Computed values

mBEEF gives Mg4CdZnO6 (Pm) an energy of mixing from Mg5ZnO6 and Cd5ZnO6 in the P-4m2 structure of 15.59 meV/atom.

PBEsol+D3(BJ)+U gives Mg2Cd3ZnO6 (C2) an energy of mixing from Mg5ZnO6 and Cd5ZnO6 in the P-4m2 structure of -1.193 meV/atom.